DFT results

[MACE-MPA-0 (machine-learned potential)] TiW2N3 in P-6m2: formation energy = -0.70 eV/atom
[MACE-MPA-0 (machine-learned potential)] HfNbC2 in P-3m1: formation energy = -0.33 eV/atom
[PET-OMat-S (machine-learned potential)] HfZrCSi in P4/mmm: formation energy = -0.39 eV/atom
[SevenNet-l3i5 (machine-learned potential)] CuPt-type PtAg: formation energy = -0.05 eV/atom
[rev-vdW-DF2] MgSnN2 in R-3m (remark: doubtful: it includes the strain energy of another functional's geometry): formation energy = -0.28 eV/atom
[DFT-PBEsol] Nb4CN2 in I4/mmm: formation energy = -0.99 eV/atom
[RPBE] Zr2HfC in P63/mmc (remark: doubtful: it includes the strain energy of another functional's geometry): formation energy = -0.45 eV/atom
[DFT-PBEsol] chalcopyrite CuGaTe2: formation energy = -0.24 eV/atom [measured: formation enthalpy -168.2 kJ/mol]
[DFT (LDA)] half-Heusler TiIrSb: formation energy = -0.81 eV/atom
[DFT-r2SCAN] TiTaN2 in P-6m2: formation energy = -1.57 eV/atom
[DFT-PBE] ordered Sc0.25Ga0.5Al0.25N in P-4m2: formation energy = -0.92 eV/atom
[AM05] MoSiC2 in P-4m2 (remark: doubtful: it includes the strain energy of another functional's geometry): formation energy = 0.44 eV/atom